DFT results

HSE06 hybrid DFT predicts that a cubic barium fluoride(111) slab (t_film = 7.2 Å) has a CBM depth below vacuum of 1.04 eV.